hexagonal WTaTe₄ (space group P-6m2); rev-vdW-DF2; E_form -0.17 eV/atom
MgZn5Te6 (space group R3); DFT-PBEsol; E_form -0.46 eV/atom